{"formula": "hexagonal Na3Sb", "case": "point defect Pb_Na (11-fold site), 1 out of 18", "xc": "DFT (PBE)", "substitution energy [eV]": 1.08}
{"formula": "Ge1 Si1 W1", "case": "thin (001)-oriented layer, ~12 Å thick ({110} of the parent tetragonal lattice), outermost Ge replaced by Ta", "xc": "DFT (PBEsol)", "work function [eV]": 4.32}
{"formula": "Ca1 Mo2 O8 Pb1", "sg": "No. 82", "case": "point defect Cl_O (site 1 of 2), 12.5% Cl doping", "xc": "PBE+U", "theoretical gap between filled and empty levels [eV]": 1.504}
{"formula": "Al3 Cu2(010) surface", "sg": "No. 12", "case": "17.5 Å thin film", "xc": "PBE+D3(BJ)", "work function [eV]": 4.15}
{"formula": "Cs2SiSe3", "sg": "C2/m", "case": "Al substituting for Si, 16.7% Al", "xc": "HSEsol", "theoretical widest gap near the Fermi level [eV]": 2.799, "theoretical gap between filled and empty levels [eV]": 0.288, "net spin moment of the cell [μB]": 1, "largest spin moment on one atom [μB]": 0.151}
{"formula": "9R-ZnS(11-20) surface", "case": "7.7 Å thin film", "xc": "HSE06 hybrid DFT", "theoretical smallest direct gap [eV]": 3.764, "experiment": "bulk ZnS (zinc blende, F-43m): band gap = 3.68 eV (direct, bulk)"}
{"formula": "Sr2HfSiO6", "sg": "Fm-3m", "case": "(110) surface, 8.2 Å film", "xc": "MACE-MPA-0 (machine-learned potential)", "surface energy [J/m²]": 2.23}
{"formula": "Ir3 Se4 Te4", "sg": "No. 2", "case": "point defect Te_Ir^{×} (site 1 of 3), cell size N_atoms = 33", "xc": "rev-vdW-DF2", "density of states within about 0.4 eV of the Fermi level [states/eV per atom]": 0.368}
{"formula": "Mo1 Re1 S4", "sg": "No. 59", "case": "freestanding sheet, 2L", "xc": "PBE+D3(BJ)", "work function [eV]": 4.37}
{"formula": "Ti1 W2", "sg": "No. 12", "xc": "DFT (PBE)", "formation energy [eV per atom]": -0.07}
{"formula": "C3 Hf2 Zr1", "sg": "No. 12", "xc": "DFT (PBEsol)", "density of states within about 0.4 eV of the Fermi level [states/eV per atom]": 0.153}
{"formula": "Cd2 Mg1 Se3", "sg": "No. 4", "xc": "r2SCAN meta-GGA", "lattice constant a [Å]": 4.303, "lattice constant b [Å]": 6.995, "lattice constant c [Å]": 11.36}